Simulation summary

[PBEsol] Fe9Al2Zn (P-3m1) (remark: without LO-TO splitting): maximum zone-center phonon frequency (no LO-TO splitting) = 380 cm⁻¹
[SCAN] Ca3BiO6 (R-3), same cell size and shape as Sr3BiO6: density of states N(E) averaged over approximately E_F ± 0.2 eV = 1.472 states/eV per atom